compound  functional  remark  static dielectric constant
glassy 46.2HfO2-38.5TiO2-9.9La2O3-5.5SiO2 (mol%)  r²SCAN  a learned potential made the glass  21.5
glassy Si0.54Mg0.4B0.06O0.869N0.468  r²SCAN  a learned potential made the glass  7.90
glassy Hf0.72Si0.28O0.8N0.8  r²SCAN  a learned potential made the glass  18.7
glassy 44.4La2O3-37TiO2-14.8ZrO2-3.7Ta2O5 (mol%)  r²SCAN  a learned potential made the glass  23.8